Calculations on a surface In atom (bonded to 5 O, and to O of the adsorbate; 1.0 Å below the adsorbate-free surface's top heavy atom; one of 2 alike) beside intact adsorbed acetylacetone (enol) on uncovered (111) face of In2O3 in its bixbyite form (coverage = 0.56/nm2) with HSE06 ΔSCF on r²SCAN+rVV10 geometries (remark: at best metastable, as a reacted form is lower) yield a core-level In 3d5/2 binding-energy shift (relative to the substrate's own line) of 0.08 eV.